Simulation summary

Task: estimate the r²SCAN result for the (100) surface of Ge5Si3C2 (Imm2) (3.6 Å film).
Answer: work function φ 4.53 eV

Task: estimate the r²SCAN result for tetragonal ordered LaP0.2Sb0.8(110) surface (I4/mmm, No. 139) (12.7 Å thick layer).
Answer: work function φ 3.87 eV

Task: estimate the optB88-vdW result for the (010) surface of Ba4Sr3Ca2 (C2/m) (13.3 Å film).
Answer: work function φ 2.69 eV

Q: What does PBEsol give for orthorhombic Sc6NiZn5(010) surface (Cmmm, No. 65) (13.9 Å thick layer)?
A: The work function φ is 3.84 eV.